DFT (r2SCAN) run on Be2SSe (space group #115), at 4 GPa finished: unit cell dimension a = 3.502 angstrom, c-axis length = 4.947 angstrom, mass per unit volume = 3.533 g cm⁻³, avg. NN distance rNN = 2.125 angstrom, distance from beryllium to the closest atom in its first coordination shell = 2.105 angstrom, maximum first-shell Be–neighbour separation r_max = 2.184 angstrom
HISS run on rock-salt gallium nitride, +4.5% biaxial strain in the (110) plane finished: calculated Eg (direct) = 4.063 eV, total energy per atom referenced to zero strain = 67.31 meV per atom, half-trace of the in-plane stress tensor (compression negative) = 24.47 GPa; vs measured: unstrained GaN (2H, P63mc): band gap = 3.4 eV
DFT (r2SCAN) run on Pd7Cu (space group Fm-3m) finished: min. optical phonon freq. at Γ (imag. as negative) = 92.32 1/cm
DFT (r2SCAN) run on Ag2Al2S3Se (space group #5) finished: volume per atom = 22.0 Å^3/atom
DFT (PBEsol) run on Cd2SiTe4 (space group #121) (remark: doubtful) finished: mh* (harmonic average over directions) = 0.511 m0
r²SCAN+D3(BJ)+SOC run on stannite Cu2CdSnSe4 (space group I-42m), +4.5% uniaxial strain along [001] finished: total energy per atom referenced to zero strain = 5.748 meV per atom, σ_uniaxial (tensile > 0) = 1.793 GPa
SevenNet-0 (machine-learned potential) run on LaAu2ZnGa2 (space group #164) finished: volume per atom = 20.3 Å^3/atom
HISS run on InSbS3 (space group #36) finished: calculated band gap Eg = 1.34 eV
DFT (r2SCAN) run on Sr3Hf2PbO9 (space group #164) finished: mass per unit volume = 7.513 g cm⁻³, avg. NN distance rNN = 2.232 angstrom, unit cell dimension a = 5.869 angstrom, c-axis length = 7.193 angstrom, average of the 12 shortest interatomic distances from the Sr site = 2.936 angstrom
HISS run on Ga2SiO5 (space group #58) finished: calculated band gap Eg = 6.51 eV
MACE-MPA-0 (machine-learned potential) run on TiWSSe3 (space group P3m1) (remark: doubtful: it includes the strain energy of another functional's geometry) finished: formation energy from the elements = -0.71 eV per atom
DFT (r2SCAN) run on InGa2N3 (space group #156) finished: formation energy from the elements = -0.39 eV per atom